{"compound": "CN adsorbate layer on Si-terminated IrSi(011), indexed with b < a < c", "system": "lateral cell area: 1.57 nm²", "method": "r2SCAN+rVV10//rev-vdW-DF2", "remark": "not checked against measurements; the surface itself rearranges", "integral formation energy per adsorbate at 7.6 nm⁻² coverage, vs. CH₄(g), NH₃(g) and H₂(g) [eV]": 2.71, "integral formation energy per adsorbate at 8.3 nm⁻² coverage, vs. CH₄(g), NH₃(g) and H₂(g) [eV]": 2.81, "integral formation energy per adsorbate at 11.4 nm⁻² coverage, vs. CH₄(g), NH₃(g) and H₂(g) [eV]": 3.26}
{"compound": "β-Ga₂O₃", "system": "P(O) center, charge +2, spin 1/2, on the O site with 3 Ga at a mean 1.91 Å, about C1 symmetry, nucleus: O with 3 Ga at 1.84 to 1.99 Å, 2.87 Å from the atom with the most spin", "method": "PBEsol on HSE06 geometries", "remark": "this charge is never the stable one", "a_iso(¹⁷O) [MHz]": -28.5, "b(¹⁷O) in A∥ = a + 2b [MHz]": -9.45, "¹⁷O quadrupolar coupling constant C_Q [MHz]": 5.39, "atomic spin population (Voronoi partitioning) [electrons]": 0.063}
{"compound": "β-Si₃N₄", "space_group": "P6₃/m", "system": "Sb(N) center, q = +1, S = 1/2, 3-fold coordinated N site with a mean Si–N distance of 1.74 Å, approximate Cs symmetry", "method": "DD-PBE0 on HSE06 geometries", "remark": "this charge is never the stable one", "sum of N atomic spin populations [electrons]": 0.42, "sum of Sb atomic spin populations [electrons]": 0.36, "sum of Si atomic spin populations [electrons]": 0.21}
{"compound": "OH-terminated a-InGaZnO₄ (rearranged) after substitution of Cl for 5.2 OH per nm²", "system": "removal of one surface atom as InCl3(g), A = 1.16 nm² per surface cell", "method": "rev-vdW-DF2//r2SCAN+rVV10", "remark": "not checked against measurements; a rebuilt layer, which a real surface needn't reach; an upper bound; one patch of a glass that a learned potential made", "removal energy at the easiest site found, with any ligands taken from the surface [eV]": 5.25}
{"compound": "gas-phase reaction Hf(NMe2)(OMe)3 → Hf(NMe2)(OMe)2 + OMe", "method": "ωB97M(2)//PBE0-D3(BJ)", "remark": "not checked against measurements", "ΔH_diss(298 K) of the bond [kJ mol⁻¹]": 485.4}
{"compound": "surface-fluorinated wurtzite ZnO(10-10), θ(F) = 11.9 nm⁻²", "system": "ligand transfer F* + TiCl4 → Cl* + TiFCl3, which hands Cl to a top Zn atom (originally bonded to 4 F and 1 O), A = 1.34 nm² per surface cell", "method": "r2SCAN+rVV10", "remark": "not checked against measurements; a ligand has nearly transferred in the adsorbed state; the surface is metastable, as it has a lower form", "initial-state adsorption energy E_ads (negative values indicate binding) [eV]": -1.68}
{"compound": "cobalt substituting for silicon at the Σ3 (112)[1-10] symmetric tilt grain boundary in fluorite CoSi₂", "system": "substituting on the most open Si site, one antisite atom per 1.04 nm²", "method": "r²SCAN", "remark": "not checked against measurements; the antisite atom relaxes over 1 Å off that site", "impurity segregation energy with respect to a substitutional lattice site in bulk CoSi₂ (negative if bound) [eV]": 0.25}
{"compound": "gas-phase dissociative electron attachment e⁻ + InMe3(thf) → InMe3⁻ + THF", "system": "thf: tetrahydrofuran", "method": "r2SCAN-D4//ωB97X-D3(BJ)", "remark": "not checked against measurements", "thermochemical reaction threshold ΔE(0 K) [eV]": 0.24}
{"compound": "TaI4", "space_group": "P-1", "method": "RPBE//rev-vdW-DF2", "remark": "not checked against measurements", "formation free energy at 200 °C including harmonic vibrational contributions, with solid Ta and I2 gas at 1 bar as reference states [eV atom⁻¹]": -0.126, "formation free energy at 300 °C including harmonic vibrational contributions, with solid Ta and I2 gas at 1 bar as reference states [eV atom⁻¹]": -0.065, "formation free energy at 400 °C including harmonic vibrational contributions, with solid Ta and I2 gas at 1 bar as reference states [eV atom⁻¹]": -0.003}
{"compound": "zinc-blende AlAs", "space_group": "F-43m", "system": "interstitial Cr", "method": "DD-RSH-CAM", "remark": "a lower state may be missing; a charge may not be stable; a further charge may be stable; this method missed its lab check", "most positive stable charge state [e]": 2}
{"compound": "gaseous CCl3O", "system": "name: trichloromethoxy radical", "method": "PBE0-D3(BJ)//ωB97X-D3(BJ)", "remark": "this method's mean absolute error is over its lab check's limit", "adiabatic electron affinity (AEA) [eV]": 4.71}
{"compound": "phenol adsorbed on bare RuAl(110)", "system": "coverage 1.00 per nm², intact", "method": "rev-vdW-DF2", "shortest C-Ru bond length between adsorbate and surface [Å]": 2.21}
{"compound": "C₂H₆ precursor or reactant on a dried a-SiO₂ film surface with strained, exposed Si and 1.4 free OH/nm²", "system": "coverage 0.69 × 10¹⁴ cm⁻², molecular state", "method": "RPBE-D3//r2SCAN+rVV10", "remark": "the same calculation in r2SCAN+rVV10 missed its lab check; one small patch, and a learned potential made the glass; the surface is metastable, as it has a lower form", "binding energy to the surface (negative if bound) [eV]": -0.32}
{"compound": "gaseous RhMeCl", "system": "name: chloro(methyl)rhodium", "method": "ωB97M-V//ωB97X-D3(BJ)", "Rh 4d AO contribution to the ionized MO (vertical ionization) [%]": 74, "Cl 3p AO contribution to the ionized MO (vertical ionization) [%]": 24, "r_rms (ionized orbital, vertical ionization) [Å]": 1.4}
{"compound": "bare GaN(10-10)", "system": "etch step *NH2 + *NH → *N + NH3(g) (NH3 forming from NH2 and a neighbouring NH; once the site has reacted with 3 HF), 0.99 nm² cell", "method": "rev-vdW-DF2//r2SCAN+rVV10", "remark": "not checked against measurements; may include halogens' moves to other cations; other bonds change too; the initial surface may have a lower form", "reaction energy (to the separated products, at the best site found) [eV]": 2.39}
{"compound": "one Al atom on free-standing monolayer 1H-WSe2 with one Se vacancy in the upper face", "system": "where it lands from above", "method": "r2SCAN+rVV10", "remark": "this method missed its lab check", "height above the mid-plane of the sheet [Å]": 1.97}
{"compound": "amorphous 1:1:2 indium-gallium-zinc oxide", "system": "O atom (neighbours Ga at 1.80 Å (which has 3 O), Zn at 1.94 Å (4 O), Zn at 1.96 Å (4 O); 3.21 Å from the defect) at an O vacancy (charge +1; the missing O was bonded to 1 In, 1 Ga and 2 Zn; nearest metals Zn at 1.8 Å, Ga at 1.9 Å, In at 2.2 Å, Zn at 2.4 Å and In at 3.4 Å)", "method": "HSE06 on r2SCAN geometries", "remark": "not checked against measurements; a learned potential made the glass; it may ionize in a larger cell; this form is never the stable one in HSE06", "isotropic ¹⁷O hyperfine constant a_iso [MHz]": -25.3, "principal ¹⁷O hyperfine coupling constant of smallest magnitude [MHz]": -12.1, "¹⁷O hyperfine coupling A_yy (intermediate-magnitude principal value) [MHz]": -12.3, "largest-magnitude principal value of the ¹⁷O hyperfine tensor [MHz]": -51.4}
{"compound": "the reaction dmap* → CH3CHCH2N(CH3)CH3* + O* on Ni/Si-terminated NiSi(111)", "system": "dmap: 1-dimethylamino-2-propoxide", "method": "rev-vdW-DF2", "remark": "further bonds break past the saddle", "carbon-oxygen distance in the activated complex (bond being broken) [Å]": 2.09, "magnitude of the TS imaginary frequency with the slab atoms held fixed [cm^-1]": 279, "Q_ads^TS (Bader, net) [e]": -1.30, "zero-point energy correction to the forward activation energy [eV]": -0.15}
{"compound": "alpha-Al₂O₃", "system": "(Oᵢ–Si(Al)) defect complex, charge +1, atom: O with 1 O at 1.42 Å, 1 Si at 1.65 Å and 1 Al at 2.19 Å, part of the defect", "method": "PBEsol ΔSCF on r2SCAN geometries", "remark": "such values missed their lab check", "O 1s XPS chemical shift relative to the defect-free host [eV]": 1.88}
{"compound": "Ta2C", "space_group": "P-3m1", "system": "H trapped at a vacancy of Ta, H next to 3 Ta", "method": "PBEsol on rescaled r2SCAN geometries", "remark": "not checked against measurements", "binding energy of interstitial hydrogen to the vacancy excluding ZPE (positive for attraction) [eV]": 0.71, "H–vacancy binding energy (relative to interstitial H, positive for attraction, with r2SCAN ZPE correction) [eV]": 0.68}
{"compound": "SiHFCl⁺ formation from gaseous SiH₂FCl⁺ by neutral loss of H", "method": "ωB97M-V//ωB97X-D3(BJ)", "remark": "not checked against measurements", "dissociation energy D_0 [eV]": 0.38}
{"compound": "product complex (PC) for the ligand exchange InCl₃(g) + BH₃(g) → InHCl₂(g) + BH₂Cl(g)", "system": "singlet state", "method": "r2SCAN-D4//ωB97X-D3(BJ)", "remark": "not checked against measurements", "H(298 K) − ΣH(free reactants, 298 K) [kJ mol⁻¹]": -88.1}
{"compound": "HN(CH₃)₂(a) → N(CH₃)₂(a) + H(a) on IrAl(110)-Al/Ir", "method": "harmonic transition-state theory on r2SCAN+rVV10//rev-vdW-DF2", "remark": "the same calculation in rev-vdW-DF2 missed its lab check on barriers", "log10 of the rate constant of the forward reaction in s⁻¹ at 200 °C": 4.2, "log10 of the rate constant of the forward reaction in s⁻¹ at 300 °C": 5.7, "log10 of the rate constant of the forward reaction in s⁻¹ at 400 °C": 6.8, "log10 of the reverse reaction rate per site in s⁻¹ at unit coverages and 300 °C": 4.2, "log10 of the reaction probability per incident gas molecule at 300 °C": -0.6}
{"compound": "ligand-exchange channel leading from Si(CH₃)₃(N(CH₃)₂) + Si₂H₆ to SiH(CH₃)₂(N(CH₃)₂) + CH₃SiH₂SiH₃ in the gas phase", "method": "ωB97X-D3(BJ)", "distance between the Si and C atoms of the reacting bond in the first reactant [Å]": 1.87, "Mayer bond index for the Si-C bond that reacts in the first reactant": 1.13, "atomic charge of Si in the first reactant from Hirshfeld population analysis [e]": 0.41, "length of the silicon–hydrogen bond that reacts in the second reactant [Å]": 1.49, "Si–H Mayer bond order in the second reactant (reacting bond)": 0.95, "net atomic charge of the reacting Si in reactant 2 by Hirshfeld partitioning [e]": 0.2}
{"compound": "hydroxylated monoclinic HfO2(-111), with 2.3 terminal OH and 2.3 bridging OH per nm²", "system": "Cl atom (in Cl3Hf; bonded to Hf, and to Hf of the surface; one of 2 alike) of reacted HfCl4 (split into Cl3Hf (on Hf and O) and Cl (on Hf)), coverage 0.76 per nm²", "method": "r2SCAN ΔSCF on r2SCAN+rVV10 geometries", "remark": "not checked against measurements; other products may be lower", "Cl 2p3/2 CLS vs. Hf-bonded Cl in gas-phase HfCl₄ [eV]": -2.30, "initial-state Cl 2p3/2 chemical shift referenced to Hf-bonded Cl in the free HfCl₄ molecule [eV]": -1.04, "final-state contribution to the Cl 2p3/2 core-level shift relative to Cl bonded to Hf in gas-phase HfCl₄ [eV]": -1.26}
{"compound": "the gas-phase dissociative ionization e⁻ + MoCl3Br → MoCl2Br⁺ + Cl + 2 e⁻", "method": "B2GP-PLYP-D3(BJ)//ωB97X-D3(BJ)", "remark": "not checked against measurements", "thermochemical reaction threshold ΔE(0 K) [eV]": 12.24}
{"compound": "gas-phase reaction [GaH3]2 → 2 GaH3", "method": "r2SCAN-D4//PBE0-D3(BJ)", "remark": "not checked against measurements", "Δ_dissH(298 K) [kJ mol⁻¹]": 118.5}
{"compound": "gaseous La(iPrCp)⁻", "system": "doublet, anion of: (isopropylcyclopentadienyl)lanthanum", "method": "ωB97X-D3(BJ)", "minimum center–ligand bond length r(La–C) [Å]": 2.723, "center-to-ligand d_max(La–C) [Å]": 2.804}
{"compound": "tetragonal ZrO₂ in P42/nmc with Mo at 12.5% of the cation sites and cation vacancies at 6.25% of the cation sites for charge neutrality", "system": "zero external stress, random alloy modelled by one Zr₂₆Mo₄O₆₄ SQS", "method": "r2SCAN+rVV10", "remark": "the tetragonal cell is distorted, and is tetragonal only on average", "effective CN of Mo": 4.6, "mean bond length at Mo sites [Å]": 1.837, "effective CN of Zr": 6.6, "mean bond length at Zr sites [Å]": 2.147, "effective CN of O": 2.8, "mean bond length at O sites [Å]": 2.071}
{"compound": "Os₂Al₃", "space_group": "I4/mmm", "system": "Os(Al) center, crystallographic site with 2 equivalent positions per conventional cell, site point group 4/mmm (D_4h)", "method": "RPBE + dilute-defect thermodynamics with r2SCAN vibrations", "remark": "not checked against measurements; uses lower magnetic states in which it wasn't relaxed", "log10 c_eq (per lattice site) at 400 °C, stoichiometric composition": -10.5, "log10 of the equilibrium defect concentration per lattice site at 400 °C with 0.2 at.% excess Al": -18.3, "log10 of the equilibrium defect concentration per lattice site at 400 °C with 0.2 at.% excess Os": -2.7}
{"compound": "surface reaction CCHCC_ads → CHC_ads + C2_ads over Mo(110)", "method": "RPBE//rev-vdW-DF2", "forward activation barrier from the adsorbed reactant [eV]": 0.37}
{"compound": "V_O in the m-HfO₂(010)/Mo(110) stack (two Mo(110) electrodes, O excess of 5.6 nm⁻²)", "system": "monoclinic HfO₂ region, 6.8 Å away from the last atomic plane of the electrode at interface 1, bonded to 4×Hf, 9.4×10¹³ cm⁻²", "method": "r²SCAN", "remark": "one site in one model", "defect charge state q at the Fermi level of the electrode [e]": 0.00, "defect-induced gain in Bader electrons of the electrode": 0.00, "shortest cross-vacancy Hf-Hf distance [Å]": 3.37}